Crystal & Case & Functional & Remark & Smallest bonded Al–N distance [angstrom] & max. Al-N bond distance [angstrom] & Al–C bond length to the adsorbate [angstrom] \\
\hline
bare AlN(10-10) & surface Al atom (bonded to 3 N, and to C of the adsorbate; level with the adsorbate-free surface's top heavy atom) beside intact adsorbed GaEt3, coverage 1.08 per nm² & r2SCAN+rVV10 & at best metastable, as a reacted form is lower & 1.85 & 1.88 & 2.14 \\